Simulation summary

Hf4N2O5 (space group I4cm, tetragonal)
functional: r2SCAN+D3(BJ)-ATM
mean electron effective mass: 0.81 m_e

InAl6Sb7 (indium aluminum antimonide) (space group R3, rhombohedral)
functional: r²SCAN
remark: doubtful
mean electron effective mass: 0.30 m_e

BaPbSn2O6 (barium lead tin oxide) (space group P4/mmm, tetragonal)
functional: r²SCAN
mean electron effective mass: 0.25 m_e

BaCa3Ge4O12 (space group Pm, monoclinic), (100) biaxial strain, ε = -1.2%
functional: GGA-PBEsol
mean electron effective mass: 0.41 m_e

Ta2MoO8 (tantalum molybdenum oxide) (space group Cmm2, orthorhombic), under 15 GPa
functional: GLLB-SC
remark: doubtful
mean electron effective mass: 0.68 m_e

C4H4N8O2 (space group P21/c, monoclinic), +2.4% [001] uniaxial strain, lateral dimensions fixed
functional: HSE06+D3
remark: doubtful
mean electron effective mass: 4.88 m_e

C22H24S2 (space group P-1, triclinic), under 2 GPa
functional: HSEsol
mean electron effective mass: 4.01 m_e

TiSeS4 (space group P2/m, monoclinic)
functional: r2SCAN+D3(BJ)
mean electron effective mass: 0.35 m_e

Au2Al2S3Te (space group C2, monoclinic)
functional: r²SCAN
remark: doubtful: two programs disagree under PBEsol
mean electron effective mass: 0.31 m_e

Si3GeC2 (space group Cmc21, orthorhombic), -0.5% strain applied along the [100] axis
functional: r²SCAN
mean electron effective mass: 0.31 m_e

C6H8N8O8 (space group C2/m, monoclinic), under 4.5 GPa
functional: r2SCAN+D3(BJ)
mean electron effective mass: 1.30 m_e

Ga4AlPN6 (space group R3, rhombohedral)
functional: HLE17
mean electron effective mass: 0.53 m_e